## Cu₂Al₃ (P-3m1), freestanding (0001) thin film (t = 2 nm), 20 atomic layers, both faces Al-terminated and cut 0.95 Å above the next Cu layer, 300 K, current along [11-20], by projection on atomic spheres
r²SCAN results
remark: magnetic here, unlike the bulk, perhaps spuriously; another spin state competes
fraction of the ballistic conductance carried by layer 1 from the top (Al): 5.7 %
fraction of the ballistic conductance carried by layer 2 from the top (Cu): 9.2 %
fraction of the ballistic conductance carried by layer 3 from the top (Al): 2.6 %
fraction of the ballistic conductance carried by layer 4 from the top (Cu): 8.1 %
fraction of the ballistic conductance carried by layer 5 from the top (Al): 3.1 %
fraction of the ballistic conductance carried by layer 6 from the top (Al): 2.5 %

## gaseous YCl2(OiPr), name: dichloro(isopropoxo)yttrium
binary-encounter-Bethe (BEB) theory on G0W0 levels//ωB97X-D3(BJ) results
remark: not checked against measurements
total electron ionization (EI) cross-section maximum: 21.7 Å²
electron energy at the peak of the ionisation cross section: 72 eV

## OH-terminated α-Al₂O₃(0001) with a bridging-OH coverage of 15.3 per nm², reaction (O)2AlEt* + H2O → (O)2Al(OH)* + C2H6 (co-reactant's ligand exchange; following O-H* + AlEt3 → O-AlEt2* + C2H6 and then O-H* + O-AlEt2* → (O)2AlEt* + C2H6; the grafted Al is bonded to two O and one OH of the surface), 1.37 nm² cell
transition-state theory on r2SCAN+rVV10 results
remark: this method missed its lab check on barriers
log10[k(300 °C)/s⁻¹], starting from the adsorbed state: 4.7
log10[k(400 °C)/s⁻¹], starting from the adsorbed state: 5.9

## gallium nitride (GaN), Na incorporated on the Ga sublattice, charge 0, Cs but nearly C3v symmetry, local vibrational mode: the highest of 4, mainly a stretch of N-Na, in a phonon gap
r²SCAN results
remark: its lab check passed, but had no case like this; a nearby empty level may soften the modes too much
isotopic shift in harmonic frequency on replacing ¹⁴N with ¹⁵N at a site 2.19 Å from the defect's Na: -9.8 cm-1

## monoclinic hafnium oxide (P2₁/c), In incorporated on the Hf sublattice complexed with a Cu interstitial, in its lowest form at each charge
r²SCAN results
remark: not checked against measurements
relaxation volume in charge state +2 with the Fermi level at the valence band maximum: 9.4 Å3
relaxation volume for q = +2, EF at the CBM: 11.1 Å3
strain derivative of the defect formation energy, dE_f/dε, for biaxial tension in the (001) plane, q = +2, EF at the VBM: -166 meV/%
rate of change of formation energy with axial tensile strain, stress applied along [100] only, charge +2, electron chemical potential at the valence band maximum: -67 meV/%

## gas-phase reaction Si(CH3)3(OCH3) + SiCl(OSiH3)3 → SiCl(CH3)3 + Si(OCH3)(OSiH3)3, second reactant: a molecular model of a chloride; surface modeled: silica
CCSD(T)//ωB97X-D3(BJ) results
remark: not checked against measurements
molar reaction enthalpy ΔrH at T = 298 K: -24.2 kJ mol⁻¹

## amorphous In-Ga oxide (In:Ga = 1:5), O atom (bonded to 3 Ga; 3.31 Å from the defect) at interstitial H (charge +1; as a hydroxyl; nearest metals Ga at 2.5 Å, Ga at 2.6 Å, In at 2.7 Å, Ga at 3.2 Å and Ga at 3.4 Å)
HSE06 on r2SCAN geometries results
remark: such values missed their lab check; a learned potential made the glass; includes a lasting rearrangement of the glass
¹⁷O quadrupole coupling C_Q (eQV_zz/h): 6.79 MHz

## V_O–F complex near the m-HfO₂(001)/a-SiO₂ interface, 1.5 Å into the monoclinic HfO2 from interface 1
r²SCAN results
remark: one site in one model; a lower state of another sort isn't counted; not checked against measurements
binding energy (positive if bound) relative to a free F atom (Fermi level at the VBM of monoclinic HfO2): 4.94 eV
binding energy (positive if bound) relative to a free F atom (Fermi level at mid-gap of monoclinic HfO2): 7.23 eV

## bare θ-TaN(0001), Ta termination, ordered monolayer of the amine C8H19N (R-NH2 → RNH2*, R = octyl), 5.38 molecules per nm², 2 per cell
BEEF-vdW on rev-vdW-DF2 geometries results
remark: not checked against measurements
substrate workfunction (WF) before SAM deposition: 5.25 eV

## a single Sb adatom at a B step (with a triangular microfacet) of Ti(0001)
transition-state theory on r2SCAN+rVV10 with PBEsol's prefactor results
remark: this method missed its lab check on barriers; the prefactor is assumed, and may be tenfold off; only a scale, as the barrier is under 3 kT
step-down rate per path via exchange with a step-edge atom at 400 °C: 1e+11 s⁻¹

## IrO2 (P42/mnm), dissolved Mg, rich limits set by the pure elements or spontaneous vacancies, ignoring other compounds
optB86b-vdW on r2SCAN geometries results
remark: the same calculation in r2SCAN missed its lab check; this route is in doubt
Q (V_Ir mechanism, equilibrium, Ir-rich, from the most stable site): 7.90 eV
O-rich equilibrium activation enthalpy of diffusion via V_Ir, with its most stable site as the zero of energy: 5.06 eV

## aqueous reaction C2H8O2Si2 (SMILES C[Si]1(C)O[SiH2]O1) + H3PO4 → Si(CH3)2(OSiH2OH)(OP(O)(OH)2), undissociated molecules at 1 mol/L in pure water, no explicit solvent
r2SCAN-D4/SMD//B3LYP-D4 results
remark: checked against only a few measurements
free-energy change ΔG from reactants to products at 25 °C: -90.2 kJ mol⁻¹

## dication [Fe(C₆H₉N₃O₂)(OH)(H₂O)₃]²⁺ in water, octahedral, sextet, ligand bound by 1 carboxyl O and 1 ring N, protonated at amine N and ring N; ligand, in any protonation state: L-histidinate
ωB97M-V/SMD//B3LYP-D4 with no outer waters results
ligand carboxyl O–Fe Wiberg bond order: 0.24
Fe–N(ring) WBI: 0.28
WBI(Fe–OH): 0.65
lowest Fe–OH2 Wiberg bond index: 0.18
WBI_max(Fe–OH₂): 0.20

## alpha-quartz silica, C incorporated on the O sublattice complexed with P incorporated on the Si sublattice, in its lowest form at each charge
HSE results
remark: the supercell may bias an open shell's anisotropy; not checked against measurements
algebraically smallest eigenvalue of Pij, the elastic dipole tensor, in the 0 charge state (positive if the crystal expands): -2.8 eV
median of the three elastic dipole tensor eigenvalues for the defect with charge 0 (positive when the crystal tends to expand): -0.7 eV
P1 in the 0 charge state (elastic dipole principal values ordered P1 ≥ P2 ≥ P3, positive for dilatation of the crystal): 3.3 eV

## SiH3(NMe2) adsorbed on Ge(100)-(2×1), with one SH and one H on each dimer, and every SH on the same side of the row, coverage 0.78 per nm², intact
HSE06-D3//r2SCAN+rVV10 results
remark: not checked against measurements; at best metastable, as a reacted form is lower in r2SCAN+rVV10
electronic adsorption energy ΔE_ads, exothermic negative: -0.53 eV

## clean Al(111), reaction BH3 → BH2* + H* (dissociative adsorption), 1.10 nm² cell
r2SCAN+rVV10 results
zero-point vibrational contribution to the activation energy out of the adsorbed precursor state: -0.15 eV
zero-point vibrational energy (ZPVE) correction to the TS energy, relative to the separated reactants: -0.08 eV
zero-point energy correction to the adsorption energy before reaction: 0.07 eV
difference in zero-point energy between the product and the separated reactants (product minus reactants): -0.05 eV